Simulation summary

According to HSE06 on r²SCAN geometries, an O atom (bonded to 1 In, 1 Ga and 2 Zn; 3.23 Å from the defect) at interstitial H (charge +1; as a hydroxyl; nearest metals In at 2.4 Å, In at 2.6 Å, Zn at 2.8 Å, Zn at 2.8 Å and Ga at 2.8 Å) in amorphous InGaZnO4 (cooled at 270 K/ps) (remark: such values missed their lab check; a learned potential made the glass) has a ¹⁷O quadrupolar coupling constant C_Q of -2.67 MHz.